With r2SCAN on HSE06 geometries, we obtain for a nearest-neighbor v<sub>Si</sub>–F<sub>i</sub> pair in 4H-silicon carbide (4H polytype, charge 0, spin 3/2, on the hexagonal site of Si, about Cs symmetry, nucleus: C with 4 Si at 1.88 to 1.89 Å, 2.87 Å from the atom with the most spin, mean of 2 alike) (remark: a state with opposed spins is lower; not HSE06's ground state; in a test radical the isotropic part was over 25% off the all-electron value) a carbon-13 contact hyperfine coupling of 6.19 MHz and a b(¹³C) (where A∥ = a + 2b) of 1.44 MHz.

Calculations on a nearest-neighbor C<sub>Si</sub>–v<sub>Si</sub> pair in β-silicon nitride (P6<sub>3</sub>/m, hexagonal) (charge 0, spin 1, about C1 symmetry, nucleus: C with 3 N at 1.28 to 1.43 Å, part of the defect, 3.46 Å from the atom with the most spin) with r2SCAN on HSE06 geometries (remark: the ground state is unsure; in a test radical the isotropic part was over 25% off the all-electron value) yield a carbon-13 contact hyperfine coupling of -1.65 MHz and a b(¹³C) (where A∥ = a + 2b) of 0.27 MHz.

Calculations on F on C's site in C (Fd-3m) (charge +2, spin 1/2, about C3v symmetry, nucleus: C with 3 C at 1.47 to 1.48 Å, with the most spin, mean of 3 alike) with PBEsol on HSE06 geometries yield a carbon-13 contact hyperfine coupling of 30.0 MHz, a b(¹³C) (where A∥ = a + 2b) of 25.3 MHz and a Voronoi spin population of the atom of 0.207 electrons.

With DD-PBE0 on HSE06 geometries, we obtain for a nearest-neighbor C<sub>N</sub>–v<sub>Al</sub> pair in wurtzite aluminum nitride (charge -1, spin 1/2, about Cs symmetry, nucleus: C with 3 Al at 1.93 to 1.94 Å, part of the defect, 3.4 Å from the atom with the most spin) (remark: this charge is never the stable one) a carbon-13 contact hyperfine coupling of 1.21 MHz, a b(¹³C) (where A∥ = a + 2b) of -4.92 MHz and a Voronoi spin population of the atom of -0.028 electrons.

Calculations on a nearest-neighbor C<sub>Si</sub>–S<sub>Si</sub> pair in diamond cubic silicon (Fd-3m, cubic) (charge +1, spin 1/2, about C3v symmetry, nucleus: C with 3 Si at 1.91 Å, part of the defect and with the most spin) with DD-PBE0 on HSE06 geometries (remark: sensitive to the k-mesh; rough, as it's sensitive to the k-mesh) yield a carbon-13 contact hyperfine coupling of 50.8 MHz and a b(¹³C) (where A∥ = a + 2b) of 41.0 MHz.

Calculations on C<sub>O</sub> in wurtzite zinc oxide (charge 0, spin 1, about C1 symmetry, nucleus: C with 4 Zn at 2.01 to 2.05 Å, part of the defect and with the most spin) with PBEsol on HSE06 geometries yield a carbon-13 contact hyperfine coupling of 38.2 MHz, a b(¹³C) (where A∥ = a + 2b) of -23.7 MHz and a Voronoi spin population of the atom of 1.077 electrons.

With DD-PBE0 on HSE06 geometries, we obtain for a nearest-neighbor B<sub>Si</sub>–C<sub>Si</sub> pair in α-quartz silica (P3<sub>2</sub>21, trigonal) (charge 0, spin 1/2, about C1 symmetry, nucleus: C with 3 O at 1.20 to 1.34 Å, part of the defect, 2.6 Å from the atom with the most spin) a carbon-13 contact hyperfine coupling of -0.18 MHz, a b(¹³C) (where A∥ = a + 2b) of 0.96 MHz and a Voronoi spin population of the atom of -0.001 electrons.